Calculated properties

At the r2SCAN level, Tl2BaO2 (space group R-3m) shows a net magnetic moment μ of 0.00 μB/atom. According to r2SCAN+rVV10, Zr3AlC2 (space group P-3m1) has a net magnetic moment μ of 0.00 μB/atom. According to r2SCAN+U, orthorhombic NiLaB₃O₇ (space group Cmme) has a net magnetic moment μ of 0.00 μB/atom. At the r2SCAN+rVV10 level, tetragonal Pd₂Nb₅ (space group I4/mmm) shows a net magnetic moment μ of 0.00 μB/atom.